First-principles data

Crystal & Space group & Theory & Density of states N(E) averaged over approximately E$_F$ ± 0.2 eV [states/eV per atom] & Average Fermi velocity [10⁵ m/s] & Drude ħω_p (rms average over x, y and z) [eV] & Product of resistivity and electron mean free path, averaged over directions [10⁻¹⁶ Ω m²] \\
\hline
MgHfIrRh & F-43m & DFT (r2SCAN) & 0.175 & 4.444 & 2.318 & 53.20 \\